crystal  space group  case  theory  remark  result
Ga3Rh4Sc  Pmmm, orthorhombic  -  r²SCAN+rVV10+SOC  -  density of states within about 0.4 eV of the Fermi energy 0.288 states/eV per atom
Pt3RhSr2Si4  P-4m2, tetragonal  Rh_i^0, periodic cell with 30 atoms  r2SCAN  -  density of states within about 0.4 eV of the Fermi energy 0.445 states/eV per atom
ordered WGe0.2Si1.8  I4mm, tetragonal  -  r²SCAN+SOC  -  density of states within about 0.4 eV of the Fermi energy 0.112 states/eV per atom
Ni2CoSb  P4/mmm, tetragonal  Sn_Sb, 12.5% Sn substitution  optB88-vdW  -  density of states within about 0.4 eV of the Fermi energy 0.945 states/eV per atom
CdO  Fm-3m  As substituting for O, 12.5% As  mBEEF  -  density of states within about 0.4 eV of the Fermi energy 0.280 states/eV per atom
Ni12Pt3Fe  I4/mmm, tetragonal  V_Ni^0 (next to 8 Ni and 4 Pt), periodic cell with 32 atoms  r2SCAN  -  density of states within about 0.4 eV of the Fermi energy 0.917 states/eV per atom; degree of spin polarisation around EF -66.32 %; net spin magnetization integrated over the cell 26.72 Bohr magnetons; max. atomic spin moment ms 3.265 Bohr magnetons
Pd6HfSc  P4/mmm, tetragonal  Au_Pd (next to 4 Hf and 8 Pd), on 1 of 24 sublattice sites  r2SCAN  doubtful: the average over energy may be far from the value at the Fermi level itself, and can even change the other way  density of states within about 0.4 eV of the Fermi energy 0.190 states/eV per atom
Cu3BaO4  Cmmm, orthorhombic  Se_Cu (site 2 of 2), on 1 of 12 sublattice sites  PBEsol  doubtful: the moment doesn't fit the electron count, so bands are partly filled on this k-mesh  density of states within about 0.4 eV of the Fermi energy 0.381 states/eV per atom; degree of spin polarisation around EF -0.29 %; net spin magnetization integrated over the cell 1.498 Bohr magnetons; max. atomic spin moment ms 0.452 Bohr magnetons
PtZrSe2Te2  P-3m1, trigonal  -  PBEsol  -  density of states within about 0.4 eV of the Fermi energy 0.324 states/eV per atom
Y2AuZn3Ga4  C222  -  r2SCAN  -  density of states within about 0.4 eV of the Fermi energy 0.297 states/eV per atom
Rh3Ru2OsBa3P6  F222, orthorhombic  -  r2SCAN  -  density of states within about 0.4 eV of the Fermi energy 0.357 states/eV per atom; enthalpy of mixing ΔH_mix from the I-4m2 end members BaRuRhP2 and BaOsRhP2 -1.783 meV/atom
GaMgCa6  C2/m, monoclinic  Al_Ga, on 1 of 4 sublattice sites  HSE12s  -  density of states within about 0.4 eV of the Fermi energy 0.675 states/eV per atom